First-principles data

## Cu5Cr2O2(PO4)4 [C2/m]
r2SCAN+U results
mean atomic spin moment of chromium including its induced spin density: 3 Bohr magnetons

## Ti2TaPtN [P4/mmm]
r2SCAN results
mean atomic spin moment of titanium including its induced spin density: 0.48 Bohr magnetons

## MgFeVO4 [P41]
r2SCAN results
mean atomic spin moment of iron including its induced spin density: 4.76 Bohr magnetons
mean atomic spin moment of vanadium including its induced spin density: 1.78 Bohr magnetons

## EuIn2As2 [P63/mmc]
r2SCAN+U results
mean atomic spin moment of europium including its induced spin density: 6.98 Bohr magnetons

## rhombohedral cuprous ferrite
r2SCAN+U results
mean atomic spin moment of iron including its induced spin density: 5 Bohr magnetons

## Gd2V2O7 [Fd-3m]
r2SCAN+U results
mean atomic spin moment of gadolinium including its induced spin density: 7 Bohr magnetons
mean atomic spin moment of vanadium including its induced spin density: 1 Bohr magnetons

## Rb3Co2F9 [C2]
r2SCAN+U results
mean atomic spin moment of cobalt including its induced spin density: 4 Bohr magnetons

## delafossite silver ferrite [R-3m]
r2SCAN+U results
mean atomic spin moment of iron including its induced spin density: 5 Bohr magnetons

## Nb2Co2Au [P4/mbm]
r2SCAN results
mean atomic spin moment of cobalt including its induced spin density: 0.84 Bohr magnetons

## SrMn(SeO4)2 [R-3]
r2SCAN+U results
mean atomic spin moment of manganese including its induced spin density: 5 Bohr magnetons

## CsFe(CO3)2 [R-3]
r2SCAN+U results
mean atomic spin moment of iron including its induced spin density: 5 Bohr magnetons

## orthorhombic MnAl6
r2SCAN results
mean atomic spin moment of manganese including its induced spin density: 1 Bohr magnetons

## Na2ZnMn2O6 [C2/m]
r2SCAN+U results
mean atomic spin moment of manganese including its induced spin density: 3 Bohr magnetons

## Na2Ni2MnO6 [C2/m]
r2SCAN results
mean atomic spin moment of nickel including its induced spin density: 1.01 Bohr magnetons
mean atomic spin moment of manganese including its induced spin density: 2.91 Bohr magnetons

## CsBiMnSe3 [Cmcm]
r2SCAN results
mean atomic spin moment of manganese including its induced spin density: 4.93 Bohr magnetons

## CsGd2CuSe3S [Cmcm]
r2SCAN+rVV10 results
mean atomic spin moment of gadolinium including its induced spin density: 7 Bohr magnetons

## EuRh2Ge2 [I4/mmm]
r2SCAN+U results
mean atomic spin moment of europium including its induced spin density: 7.09 Bohr magnetons

## RaFe2I8 [P-1]
r2SCAN+U+rVV10 results
mean atomic spin moment of iron including its induced spin density: 5 Bohr magnetons

## Cu2MnSbO4 [P-3m1]
r2SCAN results
mean atomic spin moment of manganese including its induced spin density: 4.01 Bohr magnetons

## BaCoNbO5 [C2/c]
r2SCAN+U results
mean atomic spin moment of cobalt including its induced spin density: 4 Bohr magnetons

## FeNF2 [C2/m]
r2SCAN+U+rVV10 results
mean atomic spin moment of iron including its induced spin density: 4 Bohr magnetons

## MgFeF5 [P21/c]
r2SCAN+U results
mean atomic spin moment of iron including its induced spin density: 5 Bohr magnetons

## Sr4Mn2O7 [P21/c]
r2SCAN results
mean atomic spin moment of manganese including its induced spin density: 3.9 Bohr magnetons

## NbCoAu [Cmcm]
r2SCAN results
remark: With all its spins parallel, the crystal lies 24 meV per spin above this order in r2SCAN, which is far more than in the model. So its spins don't follow the model, and none of these values can be relied on
mean atomic spin moment of cobalt including its induced spin density: 1.01 Bohr magnetons